Simulation summary

compound & space group & functional & rigidity modulus [GPa] & Young's modulus [GPa] & negative ratio of transverse to axial strain & calculated density [g/cm3] & modulus of hydrostatic compression [GPa] & universal anisotropy & observed \\
\hline
Pd2Ge & P4/nmm & r2SCAN & 43.0 & 118 & 0.38 & 10.2 & 158 & 1.1 & Pd2Ge (Fe2P type, P-62m): density = 10.69 g/cm³ (X-ray density) \\